Simulation summary

PtPd2Cu(110) slab (space group Cmcm, no. 63), 10.8 Å thick / vdW-DF2 (remark: doubtful) / density of states within about 0.2 eV of the Fermi energy 1.391 states/eV per atom
Ga4N2PAs (space group Cm, no. 8) / r2SCAN+D4 / density of states within about 0.2 eV of the Fermi energy 0.086 states/eV per atom
L10 VPt(110) slab, 17.0 Å thick / r2SCAN+SOC / density of states within about 0.2 eV of the Fermi energy 0.825 states/eV per atom
Ni2SnSb(11-20) slab (space group P-6m2, no. 187), 3.9 Å thick / DFT-LDA (remark: doubtful) / density of states within about 0.2 eV of the Fermi energy 0.468 states/eV per atom
NbCuSe2(11-20) slab (space group P6_3mc, no. 186), 5.3 Å thick / GGA-PBEsol / density of states within about 0.2 eV of the Fermi energy 0.443 states/eV per atom
HfPd2Au(110) slab (space group P4/mmm, no. 123), 12.1 Å thick / r2SCAN meta-GGA / density of states within about 0.2 eV of the Fermi energy 0.382 states/eV per atom
HfCoSi2(001) slab (space group Cmcm, no. 63), 3.9 Å thick / HSEsol (remark: doubtful) / density of states within about 0.2 eV of the Fermi energy 0.522 states/eV per atom
Nb3W3Mo2 (space group Immm), (100) surface, 9.0 Å film / optPBE-vdW / density of states within about 0.2 eV of the Fermi energy 0.766 states/eV per atom
Y2ZnAl(110) slab (space group P4/mmm, no. 123), 7.5 Å thick / N12 / density of states within about 0.2 eV of the Fermi energy 0.837 states/eV per atom
Ba2AuCu (space group Fm-3m), (110) surface, 8.2 Å film / v2-sregTM (remark: doubtful) / density of states within about 0.2 eV of the Fermi energy 1.046 states/eV per atom
Sc2Ru3Al (space group Cmmm, no. 65) / MS-B86bl / density of states within about 0.2 eV of the Fermi energy 0.813 states/eV per atom
PtAg3 (space group R-3m), (11-20) surface, 5.6 Å film / GGA-PBEsol / density of states within about 0.2 eV of the Fermi energy 0.431 states/eV per atom
VCr2Mn (space group F-43m) / WC (remark: doubtful) / density of states within about 0.2 eV of the Fermi energy 0.470 states/eV per atom / mean carrier speed at the Fermi energy 2.658 10⁵ m/s / max. atomic spin moment ms 1.706 Bohr magnetons
YAuCuIn, (110) film, about 10 Å thick, with Ag for the outermost Au / HSE06 hybrid DFT / density of states within about 0.2 eV of the Fermi energy 0.494 states/eV per atom
HfNbIn(110) slab (space group I4mm, no. 107), 22.6 Å thick / r2SCAN meta-GGA / density of states within about 0.2 eV of the Fermi energy 1.178 states/eV per atom
Ag2AlTe3(010) slab (space group Cc, no. 9), 13.3 Å thick / HISS / density of states within about 0.2 eV of the Fermi energy 0.582 states/eV per atom
CaNiAsN(100) slab (space group P4/nmm, no. 129), 5.5 Å thick / DFT-LDA / density of states within about 0.2 eV of the Fermi energy 0.391 states/eV per atom
IrRh2Zn(100) slab (space group I4/mmm, no. 139), 3.8 Å thick / r2SCAN meta-GGA / density of states within about 0.2 eV of the Fermi energy 1.105 states/eV per atom
Z-phase NbCrN / mBEEF / density of states within about 0.2 eV of the Fermi energy 0.380 states/eV per atom
MnPt3Cu(010) slab (space group Cmcm, no. 63), 9.2 Å thick / r2SCAN meta-GGA (remark: not the ground state) / density of states within about 0.2 eV of the Fermi energy 0.876 states/eV per atom / spin polarisation near the Fermi level 23.77 % / max. atomic spin moment ms 4.004 Bohr magnetons
EuAgSeF, (101) film, about 11 Å thick, with Te for the outermost Se / r2SCAN meta-GGA / density of states within about 0.2 eV of the Fermi energy 1.213 states/eV per atom / spin polarisation near the Fermi level 98.74 % / max. atomic spin moment ms 6.804 Bohr magnetons
Ga2Al3O8(100) slab (space group C2/m, no. 12), 13.5 Å thick / OFR2 / density of states within about 0.2 eV of the Fermi energy 0.570 states/eV per atom
ordered Hf0.5Ti0.5N(11-20) slab (space group P6_3/mmc, no. 194), 4.6 Å thick / r2SCAN meta-GGA / density of states within about 0.2 eV of the Fermi energy 0.557 states/eV per atom
Zr2Co2Sn(100) slab (space group P4/mbm, no. 127), 10.6 Å thick / r2SCAN meta-GGA / density of states within about 0.2 eV of the Fermi energy 0.669 states/eV per atom
Mg2YAu(100) slab (space group Cmcm, no. 63), 10.9 Å thick / HSE06 hybrid DFT / density of states within about 0.2 eV of the Fermi energy 0.523 states/eV per atom
Sr4AuGa (space group P4/mmm) / r2SCAN meta-GGA / density of states within about 0.2 eV of the Fermi energy 0.875 states/eV per atom
Pt2CuZn (space group I4/mmm), (100) surface, 7.9 Å film / r2SCAN+SOC / density of states within about 0.2 eV of the Fermi energy 0.442 states/eV per atom
Au3InSbBi(100) slab (space group P2_1/m, no. 11), 14.8 Å thick / GGA-PBEsol / density of states within about 0.2 eV of the Fermi energy 0.404 states/eV per atom
Zr3Pd5(110) slab (space group P4/mmm, no. 123), 7.3 Å thick / GGA-PBEsol / density of states within about 0.2 eV of the Fermi energy 0.674 states/eV per atom
HfNbCSn (space group P63mc), (11-20) surface, 8.1 Å film / HSE06 hybrid DFT / density of states within about 0.2 eV of the Fermi energy 0.372 states/eV per atom
La2NiSn4 (space group Amm2), (010) surface, 6.8 Å film / HSE06 hybrid DFT / density of states within about 0.2 eV of the Fermi energy 0.560 states/eV per atom
Au2Ag3 (space group Fdd2) / r2SCAN+SOC / density of states within about 0.2 eV of the Fermi energy 0.271 states/eV per atom